{"formula": "Sc₂InN", "sg": "Cmcm", "xc": "DFT-PBEsol", "θD^el [K]": 475.0}
{"formula": "Pt2Cu", "sg": "P-1", "case": "neutral Cu vacancy (next to 2 Cu and 10 Pt), 36-atom cell, Pt-rich", "xc": "DFT-r2SCAN", "ΔEf [eV]": 0.85}
{"formula": "MgAg₆Al", "sg": "P4/mmm", "case": "Hg substituting for Al, 1 in 4", "xc": "r2SCAN+rVV10", "electronic density of states near the Fermi level (within about 0.4 eV) [states/eV per atom]": 0.272}
{"formula": "Nb6NiCu", "sg": "I4/mmm", "case": "(100) surface, 11.6 Å film", "xc": "SevenNet-l3i5 (machine-learned potential)", "surface formation energy [J m-2]": 1.75}
{"formula": "(112̄0)-oriented Mn₃Fe₂Co₂ surface", "sg": "R3m", "case": "4.8 Å film", "xc": "DFT-r2SCAN", "remark": "doubtful: it includes the strain energy of another functional's geometry", "surface formation energy [J m-2]": 1.41}
{"formula": "CaAg3In", "sg": "I4mm", "case": "(100) surface, 4.1 Å film", "xc": "HISS+SOC", "remark": "doubtful: it includes the strain energy of another functional's geometry", "surface formation energy [J m-2]": 0.71}
{"formula": "LaRuSn₃", "sg": "I4mm", "xc": "r2SCAN+SOC", "electronic density of states near the Fermi level (within about 0.2 eV) [states/eV per atom]": 0.407}
{"formula": "HfWZn₄", "sg": "F4̄3m", "case": "neutral Hf-on-Zn antisite, 24-atom cell, from the pure elements", "xc": "LAK", "remark": "doubtful: it includes the strain energy of another functional's geometry", "ΔEf [eV]": 1.60}
{"formula": "(112̄0)-oriented Mg₂Zn₃Se₂Te₃ surface", "sg": "R3m", "case": "8.5 Å film", "xc": "DFT-HSE06", "mean nearest-neighbor separation [Å]": 2.551, "geometric slab thickness excluding atomic radii [Å]": 7.381, "minimum atomic pair distance r_min [Å]": 2.420}
{"formula": "(100)-oriented Rb₂PBr₅ surface", "sg": "I4mm", "case": "19.3 Å film", "xc": "DFT-r2SCAN", "electron affinity χ [eV]": 3.41}
{"formula": "GaSb", "sg": "P42/mnm", "xc": "DFT-r2SCAN", "remark": "doubtful", "theoretical density [g/cc]": 5.213, "measured": "GaSb (F-43m): density = 5.61 g/cm³ (300 K)"}
{"formula": "IrCo2Pt", "sg": "P4/nmm", "case": "(100) surface, 7.4 Å film", "xc": "DFT-r2SCAN", "remark": "doubtful: it includes the strain energy of another functional's geometry", "surface formation energy [J m-2]": 2.32}